Calculated properties

According to PBEsol on HSE06 geometries, the complex formed by a C antisite on the Si site and a Si monovacancy (CSi–VSi) in 3C-silicon carbide in F-43m (3C polytype, charge -1, spin 3/2, about Cs symmetry, nucleus: Si with 4 C at 1.87 to 1.91 Å, 1.89 Å from the atom with the most spin, mean of 2 alike) has a net spin on the atom (in its Voronoi cell) of 0.014 electrons.
At the G0W0@ωB97X-D3(BJ)//ωB97X-D3(BJ) level, gaseous GeMe(CF3) (name: methyl(trifluoromethyl)germanium) shows a binding energy of occupied level 1 (counted from the highest, with levels of like energy grouped) of 9.5 eV, a binding energy of occupied level 2 (counted from the highest, with levels of like energy grouped) of 11.3 eV, a binding energy of occupied level 3 (counted from the highest, with levels of like energy grouped) of 14.6 eV, a binding energy of occupied level 4 (counted from the highest, with levels of like energy grouped) of 14.7 eV, a binding energy of occupied level 5 (counted from the highest, with levels of like energy grouped) of 14.7 eV and a binding energy of occupied level 6 (counted from the highest, with levels of like energy grouped) of 15.4 eV.
At the ωB97X-D3(BJ) level, the reactant-side complex (gas-phase insertion, SnCl<sub>2</sub> + SiCl<sub>2</sub> → Sn(SiCl<sub>3</sub>)Cl) (S = 0) shows an entropy at 298 K and 1 bar relative to the separated reactants of -168.6 J/(mol K), a Sn-Cl distance (additional bond between the two reactants) of 2.61 Å, a Sn-Cl Mayer bond order (additional bond between the two reactants) of 0.49 and a total Hirshfeld charge on the first reactant's atoms of 0.07 e.
At the ωB97X-D3(BJ) level, the reactant complex of the gas-phase protolysis HfI4 + CH3CH2OH → Hf(CH3CH2O)I3 + HI (singlet) shows a Hf-I distance (bond that the reaction breaks) of 2.71 Å, a Hf-I Mayer bond order (bond that the reaction breaks) of 1.02, a H-O distance (bond that the reaction breaks) of 0.97 Å, a H-O Mayer bond order (bond that the reaction breaks) of 0.92, a Hf-O distance (bond that the reaction forms) of 2.27 Å and a Hf-O Mayer bond order (bond that the reaction forms) of 0.36.
At the r2SCAN level, the 10 O atoms (those within 4 Å of the defect) at an O vacancy (charge 0; the missing O was bonded to 2 In and 1 Ga; nearest metals In at 1.4 Å, In at 2.3 Å, Ga at 2.4 Å, In at 3.1 Å and Zn at 3.2 Å) in a-InGaZnO<sub>4</sub> (cooling rate 3 K/ps) (remark: not checked against measurements; a learned potential made the glass) shows a mean initial-state O 1s binding-energy shift (relative to the same atoms without the defect) of 0.05 eV.
At the PBEsol on HSE06 geometries level, the complex formed by an In substitutional and interstitial Ni (In<sub>Si</sub>–Ni<sub>i</sub>) in Si (silicon) (charge 0, spin 1/2, about Cs symmetry, nucleus: Si with 1 Ni at 2.27 Å and 4 Si at 2.34 to 2.45 Å, 2.27 Å from the atom with the most spin) shows a net spin on the atom (in its Voronoi cell) of 0.051 electrons.
According to r2SCAN, an O atom (bonded to 3 Ga; 2.69 Å from the defect) (the higher in coupling of 2 such) at an O vacancy holding one H (charge +1; as H on metal; the missing O was bonded to 3 Ga; nearest metals Ga at 2.0 Å, Ga at 2.0 Å, Ga at 2.2 Å, Ga at 3.1 Å and Ga at 3.3 Å) in amorphous Ga<sub>2</sub>O<sub>3</sub> (a-Ga<sub>2</sub>O<sub>3</sub>) (remark: such values missed their lab check; a learned potential made the glass) has a quadrupole coupling C_Q of ¹⁷O of 6.26 MHz and a field-gradient asymmetry η of 0.49.
At the HSE06 on r2SCAN geometries level, 3C-SiC (F-43m) with Ti on 3.12% of the C sites (1.5×10²¹ cm⁻³) (periodic array of neutral dopants, at the undoped r2SCAN lattice, site symmetry 3m, no spin-orbit coupling) (remark: not checked against measurements) shows a calculated mean energy of the lowest impurity band in the gap (above the valence band edge) of 1.14 eV, a calculated bottom of the lowest impurity band in the gap (above the valence band edge) of 1.08 eV, a calculated top of the lowest impurity band in the gap (above the valence band edge) of 1.32 eV, a filling of the lowest impurity band in the gap of 100 %, a share on Ti of the lowest impurity band in the gap of 44 % and a share on Ti's neighbors of the lowest impurity band in the gap of 23 %.
According to r2SCAN, Cr at the Mg position (CrMg) in MgZn<sub>7</sub>Se<sub>8</sub> in F-43m (ordered alloy) has a distance from the Cr atom to its nearest neighbour, Se (charge -1) of 2.53 Å and a displacement of the Cr atom from the lattice site (charge -1) of 0.01 Å.
At the r2SCAN + T-matrix and Boltzmann transport level, Ag at the Al position (AgAl) in AlN (aluminum nitride) (1 × 10^20 defects per cm^3, each with charge +1 and 3 unpaired electrons, no scattering by free carriers, mean over crystal directions) (remark: this method missed its lab check on dopants that give free carriers; the defect's scattering is probably a little low; leaves out scattering by the defect's spin or reorientation) shows a lattice thermal conductivity at 300 K (with only the defect's force-constant change) of 173 W/(m K).
At the r2SCAN-D4/SMD//B3LYP-D4 level, H<sub>3</sub>O⁺-assisted Si–O bond cleavage by HF in the low-k organosilicate cluster model Si(CH<sub>3</sub>)<sub>2</sub>(OH)-OSiH<sub>3</sub> in aqueous solution (3 extra explicit H2O, [preassociated etchant] = 1 M, direct route, no adduct) (remark: this method missed its lab check; the change with temperature is unreliable) shows a log10 of the Eyring rate per bond in s⁻¹ (80 °C, 1 mol/L of preassociated etchant) of -1.1.
At the r2SCAN level, a Ga atom (neighbours O at 1.90, 1.90, 1.91, 1.99 and 2.09 Å; nearest metal Ga at 2.92 Å; 4.23 Å from the defect) at an O vacancy holding one H (charge 0; as H on metal; the missing O was bonded to 4 Ga; nearest metals Ga at 1.9 Å, Ga at 2.1 Å, Ga at 2.5 Å, Ga at 2.5 Å and Ga at 2.6 Å) in a-In-Ga-O (cation ratio In:Ga = 1:5) (remark: not checked against measurements; a learned potential made the glass; it may ionize in a larger cell; this method's Ga and In couplings were 30 to 70% too small in two measured radicals; the isotropic part lacks core polarization; this form is never the stable one in HSE06) shows an isotropic ⁶⁹Ga hyperfine coupling of 215 MHz, a principal ⁶⁹Ga hyperfine value (smallest in size) of 211 MHz, a principal ⁶⁹Ga hyperfine value (middle in size) of 211 MHz and a principal ⁶⁹Ga hyperfine value (largest in size) of 223 MHz.